DFT results

BaSr4N2Se2 (C2/m)
functional: r²SCAN+D3(BJ)
CBM effective mass: 0.30 m0

InRb2CsCl6 (R3)
functional: r²SCAN
minimum optical phonon frequency ω_min at the Γ point (imaginary modes negative): 38.86 1/cm

Sn6PdCuBa2 (Amm2)
functional: HSE06
enthalpy of formation: -0.57 eV per atom

LiZrMg2 (P4/mmm), at the lattice parameters of Mg2ZrCu
functional: r²SCAN
product of resistivity and electron mean free path in the ab plane: 7.992 10⁻¹⁶ Ω m²
ρλ along the c-axis: 16.32 10⁻¹⁶ Ω m²

Rb2PI5 (I4mm)
functional: PBEsol
orientationally averaged effective hole mass (harmonic average): 1.253 m0

PbZnCu2Se4 (I-4), under 6 GPa pressure
functional: HSE06
cell volume per atom: 22.1 Å³ per atom

NiS6F2 (C2/m)
functional: HSE06
calculated direct band gap: 2.920 eV

Hf3Pt2SSe9 (P3m1)
functional: r²SCAN+rVV10
cell volume per atom: 23.6 Å³ per atom

TlTeS (P1), +2.25% biaxial strain in the (001) plane, other dimensions held
functional: r²SCAN
energy relative to the unstrained structure: 3.178 meV atom⁻¹
average of the two in-plane principal stresses (tension taken as positive): 0.668 GPa

WHf3C4 (Pm-3m)
functional: LDA
cell volume per atom: 11.3 Å³ per atom

Al5Ir (Pmmm), +1.6% equibiaxial strain in (010)
functional: HSE06
remark: without LO-TO splitting
highest phonon wavenumber at q = 0 (without LO–TO splitting): 399 1/cm

BiSb3S4Br4 (P1)
functional: r²SCAN+D3(BJ)
CBM effective mass: 0.32 m0

GaZn2AuBa (Imm2)
functional: optB88-vdW
remark: doubtful: it includes the strain energy of another functional's geometry
enthalpy of formation: -0.45 eV per atom

RuCdF6 (R-3)
functional: r²SCAN
remark: doubtful: two programs disagree under PBEsol
mean distance to the closest neighbouring atom: 1.962 Å
unit cell dimension a: 5.139 Å
cell length c: 14.60 Å
average nearest-neighbor distance at the 6-coordinate Ru site: 1.924 Å

Pt2Si (I4/mmm)
functional: LDA
N(E) within ~0.4 eV of E_F: 0.272 states/eV per atom

HgMgF4 (P4/mmm)
functional: HSE12s
photon energy at which the absorption coefficient reaches 10 μm⁻¹: 6.208 eV
reflectivity R(λ = 589 nm): 4.677 %
index of refraction at 589 nm: 1.552
imaginary refractive index (589 nm): 0.000
index of refraction at 193 nm: 1.898
imaginary refractive index (193 nm): 0.241

TlKS (P3m1)
functional: PBEsol
orientationally averaged effective hole mass (harmonic average): 1.049 m0
arithmetic mean of the Voigt and Reuss shear moduli: 8.57 GPa
aggregate Young's modulus Y (VRH): 22.18 GPa
elastic stiffness constant C11: 31.05 GPa
elastic stiffness constant C12: 10.52 GPa

Pd2AgZn6 (P-62m)
functional: r²SCAN+SOC
enthalpy of formation: -0.23 eV per atom

W4SeTe7 (Cm), +0.8% uniaxial strain along [001]
functional: r²SCAN+rVV10
d_max from Te to its first coordination shell: 2.744 Å
average transverse strain: -0.151 %

InSeI (C2/m)
functional: vdW-DF3-opt1
remark: doubtful: it relaxed to a cell whose proportions differ from the given one's by over 8%
CBM effective mass: 0.14 m0

Nb2Sc5O12 (C2/m)
functional: PBEsol
enthalpy of formation: -3.25 eV per atom

MoOBr4 (P1)
functional: r²SCAN+rVV10
cell volume per atom: 25.9 Å³ per atom

MgCdSSe (Pmm2), +0.8% biaxial strain in the (010) plane
functional: r²SCAN
unit cell dimension a: 4.206 Å
unit-cell parameter b: 4.162 Å
cell length c: 5.914 Å
D_calc: 3.974 g/cc
mean distance to the closest neighbouring atom: 2.521 Å
shortest Mg nearest-neighbour distance: 2.475 Å

SnKBrI2 (P2_1/m)
functional: vdW-DF2
cell volume per atom: 42.9 Å³ per atom